Simulation summary

SbSe₂ [C2/m] | PET-OMat-S+D3(BJ) (machine-learned potential) | atomic volume 26 Å^3/atom
Nb₅Ta₇Li₄O₃₂ [P1] | vdW-DF-cx | atomic volume 11 Å^3/atom